DFT-r2SCAN run on NbV6W (Amm2) finished: number of 4d electrons per niobium atom in filled states = 4.5, occupied Nb 4d band center relative to the Fermi level = -1.92 eV, number of 3d electrons per vanadium atom in filled states = 3.9, occupied V 3d band center relative to the Fermi level = -1.42 eV, number of 5d electrons per tungsten atom in filled states = 5.1, occupied W 5d band center relative to the Fermi level = -2.11 eV